a collision-limit estimate on ωB97M-V//PBE0-D3(BJ) run on gas-phase reaction P(OEt)3 → P(OEt)2 + OEt (remark: not checked against measurements) finished: log10 of an upper bound on the high-pressure rate constant in s⁻¹ (200 °C) = -21.7, log10 of an upper bound on the high-pressure rate constant in s⁻¹ (300 °C) = -14.3, log10 of an upper bound on the high-pressure rate constant in s⁻¹ (400 °C) = -9.0
a collision-limit estimate on r²SCAN-D4//PBE0-D3(BJ) run on gas-phase reaction ScCl2(hmds) → ScCl2 + hmds, hmds: bis(trimethylsilyl)amido (remark: not checked against measurements) finished: log10 of an upper bound on the high-pressure rate constant in s⁻¹ (200 °C) = -31.6, log10 of an upper bound on the high-pressure rate constant in s⁻¹ (300 °C) = -22.4, log10 of an upper bound on the high-pressure rate constant in s⁻¹ (400 °C) = -16.0
a collision-limit estimate on PBE0-D3(BJ) run on gas-phase reaction Pd(OAc)2 → Pd(OAc) + OAc (remark: not checked against measurements) finished: log10 of an upper bound on the high-pressure rate constant in s⁻¹ (200 °C) = -14.9, log10 of an upper bound on the high-pressure rate constant in s⁻¹ (300 °C) = -8.7, log10 of an upper bound on the high-pressure rate constant in s⁻¹ (400 °C) = -4.3
a collision-limit estimate on CCSD(T)//PBE0-D3(BJ) run on gas-phase reaction [ZnHF]2 → 2 ZnHF (remark: not checked against measurements) finished: log10 of an upper bound on the high-pressure rate constant in s⁻¹ (200 °C) = 1.4, log10 of an upper bound on the high-pressure rate constant in s⁻¹ (300 °C) = 3.9, log10 of an upper bound on the high-pressure rate constant in s⁻¹ (400 °C) = 5.7
a collision-limit estimate on ωB97M(2)//PBE0-D3(BJ) run on gas-phase reaction SeHPh → SeH + Ph (remark: not checked against measurements) finished: log10 of an upper bound on the high-pressure rate constant in s⁻¹ (200 °C) = -17.8, log10 of an upper bound on the high-pressure rate constant in s⁻¹ (300 °C) = -11.7, log10 of an upper bound on the high-pressure rate constant in s⁻¹ (400 °C) = -7.4
a collision-limit estimate on ωB97M-V//PBE0-D3(BJ) run on gas-phase reaction MoCl4(OiPr) → MoCl3(OiPr) + Cl (remark: not checked against measurements) finished: log10 of an upper bound on the high-pressure rate constant in s⁻¹ (200 °C) = -7.6, log10 of an upper bound on the high-pressure rate constant in s⁻¹ (300 °C) = -3.3, log10 of an upper bound on the high-pressure rate constant in s⁻¹ (400 °C) = -0.3
a collision-limit estimate on CCSD(T)//PBE0-D3(BJ) run on gas-phase reaction SnCl → Sn + Cl (remark: not checked against measurements; spin-orbit coupling is treated only roughly) finished: log10 of an upper bound on the high-pressure rate constant in s⁻¹ (200 °C) = -24.9, log10 of an upper bound on the high-pressure rate constant in s⁻¹ (300 °C) = -18.1, log10 of an upper bound on the high-pressure rate constant in s⁻¹ (400 °C) = -13.3
a collision-limit estimate on r²SCAN-D4//PBE0-D3(BJ) run on gas-phase reaction Rh(allyl)(cod) → Rh(allyl) + cod, cod: 1,5-cyclooctadiene (remark: not checked against measurements) finished: log10 of an upper bound on the high-pressure rate constant in s⁻¹ (200 °C) = -14.8, log10 of an upper bound on the high-pressure rate constant in s⁻¹ (300 °C) = -8.8, log10 of an upper bound on the high-pressure rate constant in s⁻¹ (400 °C) = -4.6
a collision-limit estimate on ωB97M-V//PBE0-D3(BJ) run on the gas-phase reaction GeF4(SMe2) → GeF4 + Me2S (remark: not checked against measurements) finished: log10 of an upper bound on the high-pressure rate constant in s⁻¹ (200 °C) = 12.7
a collision-limit estimate on ωB97M(2)//PBE0-D3(BJ) run on gas-phase reaction Ni(allyl)(hfac) → Ni(hfac) + allyl, hfac: hexafluoroacetylacetonato (remark: not checked against measurements; far from the other functionals) finished: log10 of an upper bound on the high-pressure rate constant in s⁻¹ (200 °C) = -16.1, log10 of an upper bound on the high-pressure rate constant in s⁻¹ (300 °C) = -9.8, log10 of an upper bound on the high-pressure rate constant in s⁻¹ (400 °C) = -5.4
a collision-limit estimate on CCSD(T)//PBE0-D3(BJ) run on gas-phase reaction Ta(nPr)F4 → TaF4 + nPr (remark: not checked against measurements) finished: log10 of an upper bound on the high-pressure rate constant in s⁻¹ (200 °C) = -11.4, log10 of an upper bound on the high-pressure rate constant in s⁻¹ (300 °C) = -6.0, log10 of an upper bound on the high-pressure rate constant in s⁻¹ (400 °C) = -2.2
a collision-limit estimate on PBE0-D3(BJ) run on gas-phase reaction CdBr → Cd + Br (remark: not checked against measurements) finished: log10 of an upper bound on the high-pressure rate constant in s⁻¹ (200 °C) = -3.6, log10 of an upper bound on the high-pressure rate constant in s⁻¹ (300 °C) = -0.6, log10 of an upper bound on the high-pressure rate constant in s⁻¹ (400 °C) = 1.5
a collision-limit estimate on ωB97M-V//PBE0-D3(BJ) run on gas-phase reaction W(NtBu)2(OMe)2 → W(NtBu)2(OMe) + OMe (remark: not checked against measurements) finished: log10 of an upper bound on the high-pressure rate constant in s⁻¹ (200 °C) = -25.2, log10 of an upper bound on the high-pressure rate constant in s⁻¹ (300 °C) = -17.3, log10 of an upper bound on the high-pressure rate constant in s⁻¹ (400 °C) = -11.8
a collision-limit estimate on PBE0-D3(BJ) run on the gas-phase reaction Hf(NMe2)3(OAc) → Hf(NMe2)3 + OAc (remark: not checked against measurements; the functionals disagree widely) finished: log10 of an upper bound on the high-pressure rate constant in s⁻¹ (200 °C) = -39.5, log10 of an upper bound on the high-pressure rate constant in s⁻¹ (300 °C) = -29.2, log10 of an upper bound on the high-pressure rate constant in s⁻¹ (400 °C) = -21.9
a collision-limit estimate on ωB97M(2)//PBE0-D3(BJ) run on gas-phase reaction Fe(C6H6)(cod) → Fe(C6H6) + cod, cod: 1,5-cyclooctadiene (remark: not checked against measurements; the functionals disagree widely; far from the other functionals) finished: log10 of an upper bound on the high-pressure rate constant in s⁻¹ (200 °C) = -24.4, log10 of an upper bound on the high-pressure rate constant in s⁻¹ (300 °C) = -16.6, log10 of an upper bound on the high-pressure rate constant in s⁻¹ (400 °C) = -11.0
a collision-limit estimate on CCSD(T)//PBE0-D3(BJ) run on gas-phase reaction AsH2(NMe2) → AsH2 + NMe2 (remark: not checked against measurements) finished: log10 of an upper bound on the high-pressure rate constant in s⁻¹ (200 °C) = -6.4, log10 of an upper bound on the high-pressure rate constant in s⁻¹ (300 °C) = -2.1, log10 of an upper bound on the high-pressure rate constant in s⁻¹ (400 °C) = 1.0
a collision-limit estimate on PBE0-D3(BJ) run on gas-phase reaction W(O)H4 → W(O)H3 + H (remark: not checked against measurements) finished: log10 of an upper bound on the high-pressure rate constant in s⁻¹ (200 °C) = -11.8, log10 of an upper bound on the high-pressure rate constant in s⁻¹ (300 °C) = -6.8, log10 of an upper bound on the high-pressure rate constant in s⁻¹ (400 °C) = -3.2
a collision-limit estimate on PBE0-D3(BJ) run on gas-phase reaction AlCl2(NiPr2) → AlCl2 + NiPr2 (remark: not checked against measurements) finished: log10 of an upper bound on the high-pressure rate constant in s⁻¹ (200 °C) = -19.7, log10 of an upper bound on the high-pressure rate constant in s⁻¹ (300 °C) = -12.8, log10 of an upper bound on the high-pressure rate constant in s⁻¹ (400 °C) = -7.9
a collision-limit estimate on ωB97M-V//PBE0-D3(BJ) run on gas-phase reaction SnF4(C2H4) → SnF4 + C2H4 (remark: not checked against measurements; a ligand is only loosely held) finished: log10 of an upper bound on the high-pressure rate constant in s⁻¹ (200 °C) = 12.6
a collision-limit estimate on r²SCAN-D4//PBE0-D3(BJ) run on the gas-phase reaction SbMe2(SMe) → SbMe2 + SMe (remark: not checked against measurements) finished: log10 of an upper bound on the high-pressure rate constant in s⁻¹ (200 °C) = -8.5, log10 of an upper bound on the high-pressure rate constant in s⁻¹ (300 °C) = -3.9, log10 of an upper bound on the high-pressure rate constant in s⁻¹ (400 °C) = -0.7
a collision-limit estimate on PBE0-D3(BJ) run on gas-phase reaction Zn(SMe)2 → Zn(SMe) + SMe (remark: not checked against measurements) finished: log10 of an upper bound on the high-pressure rate constant in s⁻¹ (200 °C) = -15.5, log10 of an upper bound on the high-pressure rate constant in s⁻¹ (300 °C) = -9.5, log10 of an upper bound on the high-pressure rate constant in s⁻¹ (400 °C) = -5.3
a collision-limit estimate on ωB97M(2)//PBE0-D3(BJ) run on gas-phase reaction WF5(OSiMe3) → WF5 + OSiMe3 (remark: not checked against measurements) finished: log10 of an upper bound on the high-pressure rate constant in s⁻¹ (200 °C) = -31.0, log10 of an upper bound on the high-pressure rate constant in s⁻¹ (300 °C) = -22.2, log10 of an upper bound on the high-pressure rate constant in s⁻¹ (400 °C) = -15.9
a collision-limit estimate on CCSD(T)//PBE0-D3(BJ) run on gas-phase reaction ZrCp2F2 → ZrCp2F + F (remark: not checked against measurements) finished: log10 of an upper bound on the high-pressure rate constant in s⁻¹ (200 °C) = -45.4, log10 of an upper bound on the high-pressure rate constant in s⁻¹ (300 °C) = -34.4, log10 of an upper bound on the high-pressure rate constant in s⁻¹ (400 °C) = -26.7
a collision-limit estimate on r²SCAN-D4//PBE0-D3(BJ) run on the gas-phase reaction BiH2(NEt2) → BiH2 + NEt2 (remark: not checked against measurements) finished: log10 of an upper bound on the high-pressure rate constant in s⁻¹ (200 °C) = 3.6, log10 of an upper bound on the high-pressure rate constant in s⁻¹ (300 °C) = 6.1, log10 of an upper bound on the high-pressure rate constant in s⁻¹ (400 °C) = 7.9